First-principles data

With PBEsol on HSE06 geometries, we obtain for Ti on Hf's site next to a vacancy of O in HfO2 (space group Pca21) (charge -2, spin 1, on the O site with 4 Hf at a mean 2.18 Å, about C1 symmetry, nucleus: O with 2 Hf at 2.04 Å and 1 Ti at 2.19 Å, 2.19 Å from the atom with the most spin) (remark: the electron may be partly the host's own) a Fermi contact hyperfine coupling a_iso of ¹⁷O of 2.74 MHz, an anisotropic ¹⁷O hyperfine coupling constant b (A∥ = a + 2b) of 0.47 MHz and a Voronoi spin population of the atom of 0.025 electrons.

Calculations on the reaction Si-O + HBr → Si-Br + H-O of one molecule with one Si-O bond in amorphous SiOCN containing 11 atomic percent hydrogen (modeled as Si40O40N18C10H14) (at one 1.67 Å bond picked for a low product, with the attacked Si bonded to 3 O and 1 C, and the leaving O to 2 Si at an angle of 153° to the bond) with rev-vdW-DF2 on r²SCAN+rVV10 geometries (remark: barely checked against measurements; the glass is a bond-switching model; probably about 0.2 eV too low, to judge by coupled cluster on molecules) yield an energy of the activated complex relative to the free gas and the bare glass of 1.08 eV and a transition-state energy above the molecule's lowest state beside the bond of 1.66 eV.

With HSE06 hybrid DFT, we obtain for Sc on Hf's site next to Sc on Hf's site in HfZrO4 (space group Pc) (an ordered alloy, in its lowest form at each charge) (remark: the pair may not be bound; not checked against measurements) a minimum eigenvalue of the elastic dipole tensor P(q = -2), electron chemical potential at the VBM (positive for a defect that expands the host) of -1.6 eV, a middle eigenvalue of the elastic dipole tensor, charge state -2, EF at the valence band maximum (positive for lattice expansion) of 5.2 eV and a largest principal elastic dipole component, q = -2, Fermi level referenced to and set at the VBM (positive sign for lattice dilation) of 6.0 eV.

Calculations on Cl occupying the oxygen site in amorphous 3:1:1 In-Ga-Zn oxide (Fermi level at the conduction band minimum, against ½Cl2 and ½O2) with DD-PBE0 (remark: a learned potential made the glass; not checked against measurements; some sites trap no further electrons) yield a standard deviation of the formation energy over sites, charge state +1 of 0.72 eV.

With r²SCAN+rVV10, we obtain for the etch step (*N)3Si(NH2) + HF(g) + H2O(g) → (*N)3SiF + H2O(g) + NH3(g) (HF replacing NH2, with H2O as the proton's relay) on β-phase Si3N4 (10-10) surface functionalized with NH2 at 4.5 groups/nm² and NH at 4.5 groups/nm² (1.32 nm² cell) (remark: this method missed its lab check on barriers; a proton is already shared or passed in the adsorbed state) an E(TS) − E(adsorbed reactants) of 0.84 eV.

Calculations on a C atom (in a molecule with no bond to the surface; bonded to 2 N) of intact adsorbed 1,3-dimethylimidazol-2-ylidene on α-cristobalite SiO2(101) with OSiMe3 and OH coverages of 2.4 and 2.4 nm⁻² (coverage 0.61 per nm²) with r²SCAN ΔSCF on r²SCAN+rVV10 geometries (remark: not checked against measurements; one of several forms of this termination) yield a C 1s binding-energy shift from the gas-phase IMe reference (C bonded to 2 N) of 0.23 eV, an initial-state part of the C 1s shift (relative to C bonded to 2 N in gaseous IMe) of 1.09 eV and a final-state (screening) part of the C 1s shift (relative to C bonded to 2 N in gaseous IMe) of -0.86 eV.

Calculations on a pair made of C substituting for O and H in an interstitial position (C_O–H_i) in cubic indium oxide (charge 0, spin 1/2, about C1 symmetry, nucleus: In with 5 O at 2.12 to 2.22 Å, 1 H at 2.21 Å and 1 C at 2.48 Å, 2.48 Å from the atom with the most spin) with PBEsol on HSE06 geometries (remark: this charge is never the stable one) yield an indium-115 quadrupole coupling constant eQV_zz/h of 185 MHz and a Voronoi spin population of the atom of 0.028 electrons.

With rev-vdW-DF2//r²SCAN+rVV10, we obtain for the reaction AlCl3(g) → AlCl2* + Cl* (dissociative adsorption; AlCl2 goes to the N atom and Cl to the Al atom) at two bonded surface atoms (bare Al and bare N) on clean AlN(11-20) (1.07 nm² cell) (remark: not checked against measurements) a pre-reaction adsorption energy (negative = energetically favorable) of -3.56 eV and a reaction energy relative to the separated reactants of -2.37 eV.

Calculations on the etch step *Ru + *I → RuI(g) (the Ru is an adatom, and takes I from the terrace) on Ru(0001) whose terrace holds 1.0 I atoms per nm² (1.01 nm² cell) with r²SCAN+rVV10 (remark: the open-shell product is less sure) yield a zero-point correction to the reaction energy to the separated products of -0.04 eV.

Calculations on one impact of a neutral 15 eV Ar atom on monolayer of WS2 (incident along the normal, on a line that passes 0.49 Å from S at the top and 1.42 Å from W 1.6 Å below the top, slab at 0 K, depths below the host's highest atom, negative above it) with r²SCAN molecular dynamics (remark: one trajectory, not a mean) yield a kinetic energy of the target slab 69 fs into the simulation of 6.57 eV, a kinetic energy of the target slab 83.9 fs into the simulation of 3.96 eV, a kinetic energy of the target slab 96.5 fs into the simulation of 2.79 eV, a kinetic energy of the target slab 108.7 fs into the simulation of 2.86 eV, a kinetic energy of the target slab 120.9 fs into the simulation of 3.43 eV and a kinetic energy of the target slab 162.6 fs into the simulation of 6.27 eV.

Calculations on gaseous Al(nPr)Cl (name: chloro(propyl)aluminium) with binary-encounter-Bethe (BEB) theory on G0W0 levels//ωB97X-D3(BJ) (remark: not checked against measurements) yield an electron-impact TICS at 50 eV of 15.4 Å², an electron-impact TICS at 70 eV of 15.8 Å², an electron-impact TICS at 100 eV of 15.0 Å², an electron-impact TICS at 200 eV of 11.4 Å², an electron-impact TICS at 500 eV of 6.50 Å² and an electron-impact TICS at 1000 eV of 3.89 Å².

Calculations on the band of the Si-H stretch of SiH bonded to three Si (4 modes per cell) at the reacting site after the step GeCl4(g) → GeCl3* + Cl* (at two bonded surface atoms (bare Si and bare Si)) on otherwise hydrogen-covered silicon (110) face (1.3 nm² cell) with DFT (PBEsol) (remark: not checked against measurements; the product may have lower forms; rough, from few k-points) yield a total in-plane IR intensity per cell (both components added) of 160 km/mol.

With DFT-LDA, we obtain for an anatase cell of 16 TiO2 units with 3 Sb and 1 Li occupying Ti positions (lowest arrangement found, stress-free, space group C2, the ideal anatase cell's axes a ≤ b) (remark: not checked against measurements) an a of 3.779 Å, a b lattice parameter of 3.779 Å, a cell length c of 9.592 Å and a volume per formula unit of 34.25 Å³.

Calculations on a Ga atom (bonded to 4 O; 2.87 Å from the defect) at an O vacancy (charge +2; the missing O was bonded to 3 Ga; nearest metals Ga at 2.1 Å, Ga at 2.6 Å, Ga at 2.7 Å, Ga at 2.9 Å and Ga at 3.8 Å) in amorphous oxide of Ga and Zn in the atomic ratio 5:1 with HSE06 on r²SCAN geometries (remark: such values missed their lab check; a learned potential made the glass; includes a lasting rearrangement of the glass) yield a ⁷¹Ga quadrupolar coupling constant C_Q of -17.6 MHz.

With HSE06 ΔSCF on r²SCAN geometries, we obtain for a pair made of an As-on-Ga antisite defect and O substituting for As (As_Ga–O_As) in zinc-blende gallium arsenide (charge -1, atom: O with 2 Ga at 1.89 Å, part of the defect) (remark: such values missed their lab check; one k-point can split like atoms by about 0.3 eV) an O 1s core-level binding energy shift relative to substitutional O on the As site in charge state +1 of -1.56 eV.

With r²SCAN+rVV10, we obtain for P42/nmc tetragonal Hf0.5Zr0.5O2, Sr on 3.12% of cation sites, compensating O vacancies on 1.56% of O sites (clamped to the polar phase's (111) plane at 0% biaxial strain, in its own lowest orientation, one quasi-random Zr16Hf15SrO63 cell) an average bond length of O of 2.144 Å.

Calculations on an S atom (in C2H5S; bonded to C, and to 2 Zr of the surface) of reacted EtSH (split into C2H5S (on Zr) and H (on O)) on bare, unpassivated (001) surface of the monoclinic polymorph of ZrO2 (coverage 0.93 per nm²) with PBEsol ΔSCF on r²SCAN+rVV10 geometries (remark: its lab check passed, but had no case like this; the surface is metastable, as it has a lower form; other products may be lower) yield a S 2p3/2 core ionization energy (relative to the vacuum level of the surface with no adsorbate, calibrated using one experimental peak) of 167.25 eV.

With HSE06 on r²SCAN geometries, we obtain for one excess W atom in hydrogenated a-Si with 10% H (charge +2, Fermi level at mid-gap, mean over cells' lowest sites) (remark: not checked against measurements; a learned potential made the glass; charge or spin leaves the guest in some cells; an electronic state is unsure) a dissolution energy with respect to a free W atom of -6.44 eV.

Calculations on Hf migration by the vacancy mechanism in IrSi (space group Pnma) (on Ir's site, paired with a vacancy of Ir, axes b < a < c) with PBEsol on r²SCAN geometries (remark: not checked against measurements) yield a vacancy–solute binding energy, positive for attraction of 0.38 eV.

Calculations on (0001) cleavage with Bi replacing Co atoms at the fracture plane in cobalt (space group #194) (4.78 Bi per nm² or 1 per 4 primitive cells of the plane, neutral cell, cut between atomic planes 1.98 Å apart) with r²SCAN+rVV10 on rescaled PBEsol geometries (remark: not checked against measurements) yield an ideal work of separation to form two relaxed surfaces of 1.892 J/m^2.

Calculations on the reaction of RuF5 with HCl to form RuClF4 and HF in the gas phase with CCSD(T)//ωB97X-D3(BJ) (remark: the same calculation in ωB97M-V missed its lab check on transition metals' reaction enthalpies) yield a ΔH_rxn at 298 K of -70.7 kJ/mol.

With HSE06 hybrid DFT, we obtain for Ir on Si's site in 3C-SiC (space group F-43m) (3C polytype, charge 0, spin 1/2, about Cs symmetry, nucleus: C with 4 Si at 1.88 to 1.89 Å, 4.77 Å from the atom with the most spin, mean of 2 alike, the 3rd highest in isotropic coupling's size of 4 such) (remark: probably depends on the cell's size) an A_iso(¹³C) of 12.2 MHz, a dipolar part of the ¹³C hyperfine interaction, (A∥ − A_iso)/2 of 0.69 MHz, a Voronoi spin population of the atom of 0.008 electrons, a site-projected net spin of s character (PAW sphere) of 0.002 electrons and a PAW-sphere p spin population of the atom of 0.003 electrons.

Calculations on the reaction MoH2Cp2* → MoHCp2* + H* on Mo(110) precovered with 1.7 (Cp) per nm² (1.75 nm² cell) with RPBE//rev-vdW-DF2 yield a ΔEa,app (covered − clean), with gas-phase reference states of 1.16 eV.

Calculations on a metal with a share of the trapped electrons at an O vacancy (charge 0) in amorphous oxide with a metal composition of In:Ga:Zn = 1:1:2 with r²SCAN ΔSCF (remark: not checked against measurements; a learned potential made the glass; some sites may ionize in a larger cell; some sites include a lasting rearrangement of the glass) yield a Zn 2p core-level shift (CLS) averaged over 10 Zn sites and referenced to the mean Zn binding energy in the defect-free film of -0.13 eV, a ΔEB(Zn 2p) relative to the Zn average in the defect-free film (minimum of 10 Zn sites) of -0.53 eV, a highest zinc 2p binding-energy shift among the 10 sites occupied by zinc, with that element's mean in the defect-free film taken as zero of 0.28 eV and a Zn 2p binding energy shift scatter (1σ, 10 sites where the selected atom is Zn) of 0.27 eV.